Calculated properties

According to HSE, a normal Si-O bond close to the Si(001)/SiO₂ interface (0.7 Å into the amorphous SiO2 from interface 1, total charge 0, reaction: among the atoms of Si-O + HCl, a step that breaks Cl-H and forms Si-Cl and O-H) (remark: one path at one site in one model; a more direct path may be much lower; not checked against measurements) has an E_TS − E(site⁰) − E(HCl, gas) of 1.70 eV.